We ran rMS-RPBEl on PbGe2Se2Te in P3m1 and found that its enthalpy of formation is -0.18 eV per atom.
When orthorhombic SrMn$_3$O$_4$ in Cmmm, #65 is calculated with r²SCAN-L (remark: doubtful: it includes the strain energy of another functional's geometry), the enthalpy of formation is -1.92 eV per atom.
We ran DFT-LDA on Sc2CuGeO5 in P3m1 (remark: doubtful: it includes the strain energy of another functional's geometry) and found that its enthalpy of formation is -2.48 eV per atom.
We ran BLYP+D3(BJ) on RbB3S5 in P1 (remark: doubtful: it includes the strain energy of another functional's geometry) and found that its enthalpy of formation is -0.93 eV per atom.
When tetragonal HfTiAg in P4/mmm, #123 is calculated with MACE-MPA-0 (machine-learned potential), the enthalpy of formation is -0.07 eV per atom.
We ran SevenNet-l3i5 (machine-learned potential) on cubic ordered Hf$_{0.5}$Zr$_{0.5}$Rh$_2$ in F$\bar{4}$3m, #216 and found that its enthalpy of formation is -0.64 eV per atom.
When hexagonal BaAu$_3$Cu$_2$ in P6/mmm, #191 is calculated with TM, the enthalpy of formation is -0.25 eV per atom.
We ran GGA-PBEsol on cubic ordered W$_{0.125}$Mo$_{0.875}$ in Fm$\bar{3}$m, #225 and found that its enthalpy of formation is 0.44 eV per atom.
When trigonal RbLiGeF$_6$ in P312, #149 is calculated with r²SCAN, the enthalpy of formation is -2.99 eV per atom.
We ran MACE-MPA-0 (machine-learned potential) on LiPrS2 in R-3m and found that its enthalpy of formation is -1.77 eV per atom.
We ran DFT-LDA on orthorhombic AuS$_2$I in C222$_1$, #20 and found that its enthalpy of formation is -0.18 eV per atom.
When orthorhombic TaWV$_2$S$_8$ in Pmm2, #25 (ferromagnetic configuration) is calculated with rev-vdW-DF2, the enthalpy of formation is -1.05 eV per atom.
We ran r²SCAN on orthorhombic ordered Sn$_{0.5}$Ge$_{0.5}$Se in Imma, #74 and found that its enthalpy of formation is -0.25 eV per atom.
When rhombohedral HfMo$_3$C$_2$N$_2$ in R$\bar{3}$m, #166 is calculated with r²SCAN, the enthalpy of formation is -0.34 eV per atom.
When orthorhombic SnGaF$_5$ in Immm, #71 is calculated with GGA-PBEsol, the enthalpy of formation is -2.42 eV per atom.
When monoclinic NaHSe in Cc, #9 is calculated with PET-OMAD-S (machine-learned potential), the enthalpy of formation is -0.57 eV per atom. In experiments on NaHSe (II, R-3m), the formation enthalpy is -27.8 kcal/mol.
When LuCo2Ni in P4/mmm is calculated with DFT-LDA (remark: doubtful: it includes the strain energy of another functional's geometry), the enthalpy of formation is -0.06 eV per atom.
We ran PET-OMat-S (machine-learned potential) on hexagonal BaAuP in P$\bar{6}$m2, #187 and found that its enthalpy of formation is -0.89 eV per atom.
When monoclinic In$_6$BAsP$_2$Sb$_4$ in Cm, #8 is calculated with GGA-PBEsol, the enthalpy of formation is 0.05 eV per atom.
We ran GGA-PBEsol on monoclinic Pb$_6$S$_3$SeTe$_2$ in Cm, #8 and found that its enthalpy of formation is -0.34 eV per atom.
We ran SevenNet-0 (machine-learned potential) on CaCu5-type LaNi$_5$ in P6/mmm, #191 and found that its enthalpy of formation is -0.30 eV per atom. In the lab, it shows a formation enthalpy of -159 kJ/mol (298 K, aluminium solution calorimetry).
We ran r²SCAN on monoclinic Cr$_2$Pd$_3$Pt$_5$ in Pm, #6 (ferromagnetic configuration) and found that its enthalpy of formation is -0.19 eV per atom.
We ran WC on In2SnGeSe4 in P2/m (remark: doubtful: it includes the strain energy of another functional's geometry) and found that its enthalpy of formation is -0.41 eV per atom.
When trigonal B$_4$N$_2$PAs in P3m1, #156 is calculated with revTPSS (remark: doubtful: it includes the strain energy of another functional's geometry), the enthalpy of formation is -0.01 eV per atom.